Q: What does HSE06 ΔSCF on r²SCAN+rVV10 geometries give for a C atom (in C12H15HfO; bonded to 3 C and Hf; one of 2 alike) of the adsorbed product of the step O-Hf(MeCp)2(OMe)* + H2O → O-Hf(MeCp)2(OH)* + MeOH (earlier: Hf(MeCp)2Me(OMe) binds at O-H and loses Me as CH4) on hydroxylated m-HfO2(-111) with terminal and bridging OH coverages of 2.3 and 2.3 nm⁻² (adsorbed at a surface density of 0.76 × 10¹⁴ per cm²) (remark: not checked against measurements; the product may have lower forms)?
A: The core-level C 1s binding-energy shift (relative to C bonded to 3 C and Hf in gaseous Hf(MeCp)2Me(OMe)) is -0.10 eV.

Task: estimate the r²SCAN+rVV10 result for a surface Ga atom (bonded to 3 O, and to O of the adsorbate; 0.2 Å below the adsorbate-free surface's top heavy atom) beside intact adsorbed hexafluoroacetylacetone (enol) on clean β-Ga2O3(010) surface (adsorbed at a surface density of 0.73 × 10¹⁴ per cm²) (remark: the surface is metastable, as it has a lower form; at best metastable, as a reacted form is lower; a bond of the surface opens).
Answer: shortest Ga-O bond distance 1.75 Å, Ga-O bond length (max) 1.87 Å and r(Ga_surf–O_ads) 2.02 Å

Q: What does CCSD(T)//ωB97X-D3(BJ) give for the gas-phase dissociative electron attachment e⁻ + Zr(NMe2)2 → Zr(NMe2) + NMe2⁻ (remark: not checked against measurements; a ground state's spin is unsure)?
A: The thermodynamic threshold (T = 0 K) is 3.33 eV.

Task: estimate the HSE06 on r²SCAN geometries result for an In atom (bonded to 6 O at 2.11 to 2.24 Å) in amorphous oxide with a metal composition of In:Ga:Zn = 2:3:1 (melt-quench model no. 6, without defects) (remark: such values missed their lab check, which had only other elements; a learned potential made the glass).
Answer: nuclear quadrupole interaction constant C_Q(¹¹⁵In) -119 MHz